Q: What does PBEsol at r2SCAN's lattice give for the O-Be pair (O_C–Be_C) in cubic diamond (carbon) (charge -1, Cs symmetry)?
A: The ⟨d(O–C)⟩ over 2 C neighbors of the defect O is 1.459 Å and the bond length r(Be–O) in the defect centre is 1.614 Å.